Within revPBE, B2 AuZn is found to have a density of states within about 0.2 eV of the Fermi level of 0.233 states/eV per atom.

Hf2Ti2CN3 (Cm) (+0.8% biaxial strain in the (001) plane) was studied in PBEsol, where its density of states within about 0.2 eV of the Fermi level equals 0.360 states/eV per atom.

Within SCAN, CoNiPAs (Pmm2, No. 25) (under 16 GPa) is found to have a density of states within about 0.2 eV of the Fermi level of 0.517 states/eV per atom.

Within PBEsol, Pt₅Rh₃ (I4/mmm, No. 139) (-0.5% isotropic strain within the (001) plane) is found to have a density of states within about 0.2 eV of the Fermi level of 1.738 states/eV per atom, an energy relative to the unstrained cell of 0.868 meV/atom and a mean in-plane stress, positive in tension of -1.891 GPa.

Pb₂Al (I4/mmm, No. 139) was studied in PBE, where its density of states within about 0.2 eV of the Fermi level equals 0.595 states/eV per atom.

Within PBE+D3(BJ), CoSnH₃ (Cmcm, No. 63) (under uniaxial strain of +1.5% in the [001] direction) is found to have a density of states within about 0.2 eV of the Fermi level of 0.396 states/eV per atom, an energy relative to the unstrained cell of 0.524 meV/atom and a uniaxial stress, positive in tension of 1.294 GPa.

Ti2W3 (Fmmm) was studied in PBE, where its density of states within about 0.2 eV of the Fermi level equals 1.149 states/eV per atom.

Within r2SCAN, L10 NiFe (P4/mmm) (started as Cmmm) is found to have a density of states within about 0.2 eV of the Fermi level of 0.599 states/eV per atom, a mean Fermi velocity of 5.299 10⁵ m/s, a spin polarisation near the Fermi level of -56.91 % and a largest spin moment on one atom of 2.913 μB. Experiment gives Fe0.5Ni0.5 (alloy, Fm-3m) an ordered moment of 2.6 μB (for Fe, neutron diffraction and magnetometry).